| formula | symmetry | functional | remark | mean distance from the Te site to its first shell of neighbours [Å] |
|---|---|---|---|---|
| barium tritelluride | P-421m, #113 | GGA-PBEsol | doubtful | 2.997 |